{"compound": "alpha-quartz silica", "system": "H–As complex (Hᵢ–As_Si), charge 0, C1 symmetry, local vibrational mode: the 2nd highest of 4, in a phonon gap", "method": "PBEsol at r2SCAN's lattice", "remark": "its lab check passed, but had no case like this", "harmonic wavenumber ν̃ [cm⁻¹]": 1015}
{"compound": "clean Si(001)-(2×1) surface", "system": "gain peak (mostly the symmetric C-H stretch of CH3 bonded to Si) in the infrared difference spectrum (after less before, reacting groups only, field normal to the surface, 20 cm-1 line width) of the step SiH3CH3(g) → SiH2CH3* + H* (at the two atoms of one dimer (bare Si and bare Si)), 2.4 nm² supercell", "method": "r2SCAN+rVV10", "remark": "the product may have lower forms", "band position (harmonic approximation) [cm⁻¹]": 3019}
{"compound": "alpha-Al2O3", "space_group": "R-3c", "system": "C on Al's site next to Cl on O's site, charge +2, C1 symmetry, local vibrational mode: the 2nd highest of 3", "method": "PBEsol at r2SCAN's lattice", "remark": "its lab check passed, but had no case like this", "harmonic wavenumber ν̃ [cm⁻¹]": 1430}
{"compound": "(0001)-oriented β-Si₃N₄ with 6.0 NH₂ and 6.0 NH surface species per nm²", "system": "band of the wag of NH2 bonded to Hf and Si (the 2nd highest in wavenumber of 3 such; one mode per cell) at the reacting site before the step N-HfCl3* + NH3 → N-HfCl2(NH2)* + HCl (earlier: HfCl4 binds at N-H and loses Cl as HCl), 1.5 nm² supercell", "method": "rev-vdW-DF2", "remark": "such values missed their lab check in r2SCAN+rVV10", "band position (harmonic approximation) [cm⁻¹]": 894}